DFT results

1. reaction Ru(EtCp)2* + O* → Ru(cyclo[C(CHCH3)CHCHCHCH])(EtCp)* + OH* on Ru(0001): harmonic transition-state theory on rev-vdW-DF2 (remark: this method missed its lab check on barriers; no saddle, and the path may rise further) 200 °C forward rate constant per site at unit coverages, log10(k/s⁻¹) -1.3, 300 °C forward rate constant per site at unit coverages, log10(k/s⁻¹) 1.2, 400 °C forward rate constant per site at unit coverages, log10(k/s⁻¹) 3.0, lg(k<sub>rev</sub>/s⁻¹) at 300 °C, site-normalised, unit coverages -10.5
2. elementary step Rh(CH<sub>2</sub>CHCH<sub>2</sub>)<sub>2</sub>* + * → Rh(CH<sub>2</sub>CHCH<sub>2</sub>)* + CH<sub>2</sub>CHCH<sub>2</sub>* on Rh(211): harmonic transition-state theory on RPBE//rev-vdW-DF2 base-10 logarithm of the forward reaction rate constant in s⁻¹ at 200 °C 13.0, base-10 logarithm of the forward reaction rate constant in s⁻¹ at 300 °C 13.1, base-10 logarithm of the forward reaction rate constant in s⁻¹ at 400 °C 13.1, lg(k<sub>rev</sub>/s⁻¹) at 300 °C, site-normalised, unit coverages 5.9
3. the reaction Ni(cyclo[CCHCHCHCH])* → Ni* + cyclo[CCHCHCHCH]* on Si-terminated NiSi2(111): harmonic transition-state theory on r2SCAN+rVV10//rev-vdW-DF2 (remark: the same calculation in rev-vdW-DF2 missed its lab check on barriers; no saddle was found on the path) base-10 logarithm of the forward reaction rate constant in s⁻¹ at 200 °C 5.4, base-10 logarithm of the forward reaction rate constant in s⁻¹ at 300 °C 6.9, base-10 logarithm of the forward reaction rate constant in s⁻¹ at 400 °C 7.9, lg(k<sub>rev</sub>/s⁻¹) at 300 °C, site-normalised, unit coverages 9.2
4. the reaction CH2CO* → CHCO* + H* on Ir(111): harmonic transition-state theory on r2SCAN+rVV10//rev-vdW-DF2 (remark: the same calculation in rev-vdW-DF2 missed its lab check on barriers) base-10 logarithm of the forward reaction rate constant in s⁻¹ at 200 °C 10.1, base-10 logarithm of the forward reaction rate constant in s⁻¹ at 300 °C 10.7, base-10 logarithm of the forward reaction rate constant in s⁻¹ at 400 °C 11.2, lg(k<sub>rev</sub>/s⁻¹) at 300 °C, site-normalised, unit coverages 7.4, log10 of the probability of reaction per surface impingement from the gas at 300 °C 0.0
5. reaction MoCpN(CO)2* → MoN(CO)2* + (Cp)* on Mo(110): harmonic transition-state theory on optB88-vdW//rev-vdW-DF2 (remark: the same calculation in rev-vdW-DF2 missed its lab check on barriers; only an estimate, as no saddle converged) base-10 logarithm of the forward reaction rate constant in s⁻¹ at 200 °C -9.8, base-10 logarithm of the forward reaction rate constant in s⁻¹ at 300 °C -5.7, base-10 logarithm of the forward reaction rate constant in s⁻¹ at 400 °C -2.9, lg(k<sub>rev</sub>/s⁻¹) at 300 °C, site-normalised, unit coverages -0.4
6. reaction CoCp(CO)2* → Co(CO)2* + (Cp)* on Si-terminated CoSi2(111): harmonic transition-state theory on optB88-vdW//rev-vdW-DF2 (remark: the same calculation in rev-vdW-DF2 missed its lab check on barriers; DFT didn't follow the whole path) base-10 logarithm of the forward reaction rate constant in s⁻¹ at 200 °C 6.3, base-10 logarithm of the forward reaction rate constant in s⁻¹ at 300 °C 7.5, base-10 logarithm of the forward reaction rate constant in s⁻¹ at 400 °C 8.4, lg(k<sub>rev</sub>/s⁻¹) at 300 °C, site-normalised, unit coverages 0.5, log10 of the probability of reaction per surface impingement from the gas at 300 °C -0.2
7. Al(C<sub>2</sub>H<sub>5</sub>)<sub>3</sub>F* dissociation into Al(C<sub>2</sub>H<sub>5</sub>)<sub>2</sub>F* and C<sub>2</sub>H<sub>5</sub>* on the Al/Ir-terminated IrAl(110) surface: harmonic transition-state theory on optB88-vdW//rev-vdW-DF2 (remark: the same calculation in rev-vdW-DF2 missed its lab check on barriers; a bond is so stretched that an adsorbate may be little more than its pieces) base-10 logarithm of the forward reaction rate constant in s⁻¹ at 200 °C 12.4, base-10 logarithm of the forward reaction rate constant in s⁻¹ at 300 °C 12.7, base-10 logarithm of the forward reaction rate constant in s⁻¹ at 400 °C 12.9
8. amidinate ligand loss Al(Me-amd)(CH<sub>3</sub>)* → Al(CH<sub>3</sub>)* + Me-amd* on mixed Al/Ni-terminated NiAl(110), Me-amd: N,N'-dimethylacetamidinate: harmonic transition-state theory on RPBE//rev-vdW-DF2 (remark: DFT didn't follow the whole path) base-10 logarithm of the forward reaction rate constant in s⁻¹ at 200 °C 3.3, base-10 logarithm of the forward reaction rate constant in s⁻¹ at 300 °C 4.7, base-10 logarithm of the forward reaction rate constant in s⁻¹ at 400 °C 5.7, lg(k<sub>rev</sub>/s⁻¹) at 300 °C, site-normalised, unit coverages 7.1
9. elementary step *Al(N(CH<sub>3</sub>)<sub>2</sub>)Cl<sub>2</sub> → *Al(N(CH<sub>3</sub>)<sub>2</sub>)Cl + *Cl on RhAl(110) (Al/Rh-terminated): harmonic transition-state theory on optB88-vdW//rev-vdW-DF2 (remark: the same calculation in rev-vdW-DF2 missed its lab check on barriers) base-10 logarithm of the forward reaction rate constant in s⁻¹ at 200 °C 11.2, base-10 logarithm of the forward reaction rate constant in s⁻¹ at 300 °C 11.5, base-10 logarithm of the forward reaction rate constant in s⁻¹ at 400 °C 11.7, lg(k<sub>rev</sub>/s⁻¹) at 300 °C, site-normalised, unit coverages 10.2, log10 of the probability of reaction per surface impingement from the gas at 300 °C 0.0
10. dissociation of adsorbed CHOH into adsorbed CH and OH on Si-terminated hexagonal MoSi<sub>2</sub>(10-11): harmonic transition-state theory on RPBE//rev-vdW-DF2 base-10 logarithm of the forward reaction rate constant in s⁻¹ at 200 °C 6.9, base-10 logarithm of the forward reaction rate constant in s⁻¹ at 300 °C 7.9, base-10 logarithm of the forward reaction rate constant in s⁻¹ at 400 °C 8.6, lg(k<sub>rev</sub>/s⁻¹) at 300 °C, site-normalised, unit coverages -2.6
11. AlH(CH<sub>3</sub>)I_ads → Al(CH<sub>3</sub>)I_ads + H_ads on aluminum-terminated Al<sub>3</sub>Ti(110): harmonic transition-state theory on rev-vdW-DF2 (remark: this method missed its lab check on barriers) base-10 logarithm of the forward reaction rate constant in s⁻¹ at 200 °C 9.7, base-10 logarithm of the forward reaction rate constant in s⁻¹ at 300 °C 10.3, base-10 logarithm of the forward reaction rate constant in s⁻¹ at 400 °C 10.8, lg(k<sub>rev</sub>/s⁻¹) at 300 °C, site-normalised, unit coverages 10.3, log10 of the probability of reaction per surface impingement from the gas at 300 °C 0.0
12. *SiF<sub>2</sub>I → *SiF<sub>2</sub> + *I on C54-TiSi<sub>2</sub>(111) (Si-terminated): harmonic transition-state theory on RPBE//rev-vdW-DF2 base-10 logarithm of the forward reaction rate constant in s⁻¹ at 200 °C 11.6, base-10 logarithm of the forward reaction rate constant in s⁻¹ at 300 °C 11.8, base-10 logarithm of the forward reaction rate constant in s⁻¹ at 400 °C 11.9, lg(k<sub>rev</sub>/s⁻¹) at 300 °C, site-normalised, unit coverages 11.1
13. the reaction CHC(CF3)O* → CHC(CF2)O* + F* on Cu(111): harmonic transition-state theory on optB88-vdW//rev-vdW-DF2 (remark: the same calculation in rev-vdW-DF2 missed its lab check on barriers) base-10 logarithm of the forward reaction rate constant in s⁻¹ at 200 °C 3.5, base-10 logarithm of the forward reaction rate constant in s⁻¹ at 300 °C 5.1, base-10 logarithm of the forward reaction rate constant in s⁻¹ at 400 °C 6.3, lg(k<sub>rev</sub>/s⁻¹) at 300 °C, site-normalised, unit coverages 10.8
14. CHOH(a) → COH(a) + H(a) on the Ni(111) facet: harmonic transition-state theory on rev-vdW-DF2 (remark: this method missed its lab check on barriers) base-10 logarithm of the forward reaction rate constant in s⁻¹ at 200 °C 12.7, base-10 logarithm of the forward reaction rate constant in s⁻¹ at 300 °C 12.8, base-10 logarithm of the forward reaction rate constant in s⁻¹ at 400 °C 12.9, lg(k<sub>rev</sub>/s⁻¹) at 300 °C, site-normalised, unit coverages 5.5
15. Ta(cyclo[CCHCHCHCH])(CO)<sub>4</sub>* dissociation on Al-terminated Al<sub>3</sub>Ta(110) (forming Ta(CO)<sub>4</sub>* + cyclo[CCHCHCHCH]*): harmonic transition-state theory on optB88-vdW//rev-vdW-DF2 (remark: the same calculation in rev-vdW-DF2 missed its lab check on barriers) base-10 logarithm of the forward reaction rate constant in s⁻¹ at 200 °C 10.0, base-10 logarithm of the forward reaction rate constant in s⁻¹ at 300 °C 10.6, base-10 logarithm of the forward reaction rate constant in s⁻¹ at 400 °C 11.0, lg(k<sub>rev</sub>/s⁻¹) at 300 °C, site-normalised, unit coverages 10.0
16. SiF<sub>3</sub>I_ads → SiF<sub>3</sub>_ads + I_ads on silicon-terminated Mo<sub>3</sub>Si(110): harmonic transition-state theory on rev-vdW-DF2 (remark: this method missed its lab check on barriers) base-10 logarithm of the forward reaction rate constant in s⁻¹ at 200 °C 10.6, base-10 logarithm of the forward reaction rate constant in s⁻¹ at 300 °C 10.9, base-10 logarithm of the forward reaction rate constant in s⁻¹ at 400 °C 11.1, lg(k<sub>rev</sub>/s⁻¹) at 300 °C, site-normalised, unit coverages 1.0, log10 of the probability of reaction per surface impingement from the gas at 300 °C -1.3